Calculated properties

[ωB97M-V//r²SCAN+rVV10] F-terminated α-Al2O3(0001) (10.2 F/nm²), ligand transfer F* + AlCl(CH3)2 → CH3* + AlFCl(CH3), which hands CH3 to a top Al atom (originally bonded to 2 O and 2 F; already with 2 CH3 in place of as many F), surface unit cell of 1.37 nm² (remark: r2SCAN+rVV10 missed its lab check on barriers; a lower path may exist; other bonds change too; the barrier may be largely the molecule's release from another site; the product has a lower form; the starting surface has a lower form): overall barrier (largest rise from any state to a later one, desorption included) = 4.80 eV
[r²SCAN+rVV10] hydroxylated α-cristobalite SiO2(101) with 4.9 single silanols per nm², reaction O-Ga(NMe2)2* + H → O-Ga(NMe2)(NMeCH2)* + H2 (hydrogen abstraction by a radical; following O-H* + Ga(NMe2)3 → O-Ga(NMe2)2* + HNMe2; the grafted Ga is bonded to one O and one OH of the surface), surface cell area 1.63 nm² (remark: not checked against measurements; includes a rearrangement after desorption): overall barrier (largest rise from any state to a later one, desorption included) = 0.02 eV
[r²SCAN+rVV10 on rescaled rev-vdW-DF2 geometries] inward diffusion of P at the Si-terminated hexagonal MoSi2(10-11) surface, 1.4 P atoms/nm², from its most stable site on the surface to that up to 2.15 Å deep (remark: not checked against measurements; the saddle leads to a state with a displaced host atom): overall barrier (without zero-point energy) = 4.84 eV